DFT results

Crystal; Symmetry; Case; Method; Remark; Result
Zr2V3Al; R-3m, no. 166; tin dopant on an aluminum site, 1 in 4; AM05; doubtful: it includes the strain energy of another functional's geometry; substitutional energy -0.1 eV
Co2TeO3Cl2; P21/m, no. 11; freestanding sheet, 2 layers; rVV10; -; cleavage energy Ecl 0.8 J m⁻²
YNiCu(110) surface; Pmma, no. 51; 9.4 Å film; PBEsol; -; work function 3.2 eV
Bi2Al4O9; Pbam; Ag substituting for Al (4-fold site), 1 in 8; DD-r2SCANH; -; "calculated largest energy gap near the Fermi level 2.627 eV; calculated energy separation between the highest filled and lowest empty states 2.183 eV"
CoNiSi(001) surface; Pnma, no. 62; 14.0 Å film; HSE06; doubtful: it includes the strain energy of another functional's geometry; surface energy per unit area 2.2 J m⁻²
Sc3SeS2; Immm, no. 71; -; LDA; -; electronic density of states near the Fermi level (within about 0.2 eV) 0.550 states/eV per atom
Ba2Ag4BiAs3; P-4m2, no. 115; neutral krypton in an interstitial position, 30-atom cell, from the pure elements; MS-PBEl; doubtful: it includes the strain energy of another functional's geometry; energy of formation 4.5 eV
HfZrBi; Pnma; Pb substituting for Bi, 1 in 8; r2SCAN; -; electronic density of states near the Fermi level (within about 0.4 eV) 0.751 states/eV per atom
Ti9NbZn2; P4/mmm; neutral Ti vacancy (site 2 of 4), 24-atom cell, from the pure elements; AM05; doubtful: it includes the strain energy of another functional's geometry; energy of formation 2.4 eV
TiAu; -; slab cut parallel to the (100) plane, about 14 Å thick, with Cu for the outermost Au; PBEsol; -; magnetic moment 0.4 μB per atom
PbSnSTe; P1, no. 1; bismuth dopant on a tellurium site (next to 2 Pb and 4 Sn), 1 in 8; PBEsol; -; substitutional energy 1.2 eV
RhTeBr; P3m1, no. 156; -; r2SCAN; -; "calculated largest energy gap near the Fermi level 0.995 eV; calculated energy separation between the highest filled and lowest empty states 0.995 eV"
Ag2In5Sn(010) surface; Cm, no. 8; 6.4 Å film; optB88-vdW; doubtful; electronic density of states near the Fermi level (within about 0.2 eV) 0.351 states/eV per atom
Ti3AuAl2; P4/mmm; -; EAM (force field); -; bulk modulus B 66 GPa
Sr2ScSbO6; -; slab cut parallel to the (010) plane, about 11 Å thick; r2SCAN; -; VBM depth below vacuum 6.3 eV
Sc2SiSe(10-10) surface; R-3m, no. 166; 10.9 Å film; PET-OMat-S (machine-learned potential); -; surface energy per unit area 1.4 J m⁻²
BaPtNiAl5(100) surface; Imm2, no. 44; 8.2 Å film; WC; doubtful: it includes the strain energy of another functional's geometry; surface energy per unit area 1.4 J m⁻²
Ta5Ga3(101) surface; I4/mcm, no. 140; 11.3 Å film; GAM; -; work function 4.1 eV
BaRh2Zn; R3m; (11-20) surface, 10.9 Å film; rev-vdW-DF2; -; work function 3.4 eV
GaAlAsSb; R3m; Mg substituting for Ga (next to 4 As), 1 in 8; r2SCAN; -; "unit-cell parameter a 4.182 Å; c-axis length 41.34 Å; average distance from the impurity site to the 4 nearest atoms 2.587 Å; atomic volume change ΔΩ/Ω0 0.549 %"
HfPt7; I4/mmm, no. 139; -; r2SCAN+SOC; doubtful: it includes the strain energy of another functional's geometry; E_form -0.6 eV/atom
Ga3Al3N5P; Cm; neutral N vacancy (site 4 of 5), 36-atom cell; HSE06; doubtful; calculated largest energy gap near the Fermi level 0.456 eV
lithium manganese(III) oxide; Fddd, no. 70; zinc dopant on a lithium site, 1 in 8; HSE06; -; "calculated largest energy gap near the Fermi level 2.159 eV; calculated energy separation between the highest filled and lowest empty states 2.159 eV; M_tot per cell 1 μ_B; maximum local spin moment 4.303 μ_B"
TiTaW2; Imm2; -; WC; -; "electronic density of states near the Fermi level (within about 0.2 eV) 0.921 states/eV per atom; Fermi velocity averaged over the Fermi surface 4.164 10⁵ m/s"